Computed values

* ordered Sr₂NBr₀.₅I₀.₅ (R3̄m), neutral missing Sr atom (v_Sr) (site 2 of 2), 32-atom cell, from the pure elements: PBEsol formation energy 4.61 eV
* Pd₂AuTe₆ (P3̄1m), neutral missing Te atom (v_Te), 27-atom cell, from the pure elements: SOGGA11 (remark: doubtful: it includes the strain energy of another functional's geometry) formation energy 2.21 eV
* Zr₄Zn₂In₅ (P2/m), neutral missing Zr atom (v_Zr) (13-fold site), 33-atom cell, from the pure elements: LDA (remark: doubtful: it includes the strain energy of another functional's geometry) formation energy 2.30 eV
* HfNb2Ti3C6 (C2/m), neutral Ti vacancy (site 1 of 2), 36-atom cell, from the pure elements: r2SCAN formation energy 7.59 eV